With r2SCAN, we obtain for Hf4CuAu (space group P4/mmm) a heat of formation of -0.30 eV atom⁻¹.
With r2SCAN, we obtain for Ca4NiZn (space group C2/c) an atomic volume of 29.3 Å3/atom.
Calculations on Sc3SnN (space group Cmmm) with r2SCAN yield an average Bader volume of Sc of 12.6 Å^3, an average Bader volume of Sn of 37.6 Å^3 and an average Bader volume of N of 14.6 Å^3.
Calculations on NiRhVS4 (space group Imma) with r2SCAN yield a Ni magnetic moment of -0.95 Bohr magnetons and a V magnetic moment of 1.46 Bohr magnetons.
With r²SCAN+rVV10, we obtain for Cd(BF4)I (space group C2/m) a theoretical E_gap of 3.37 eV.
Calculations on Rh2SnAs (space group Pmn21) with r2SCAN yield a maximum ρλ over the transport axes of 70.3 ×10⁻¹⁶ Ω m².
Calculations on Zn2In2S5 (space group P63mc) with r²SCAN+rVV10 yield a DOS-weighted average of E − E_VBM over occupied S 3p states of -3.48 eV.
With r2SCAN, we obtain for SrCa2SbO6 (space group P1) an E_above_hull of 125 meV atom⁻¹, an energy of cohesion of 5.01 eV atom⁻¹, a ρ of 4.35 g/cm^3 and a SOC-corrected formation energy of -2.455 eV atom⁻¹.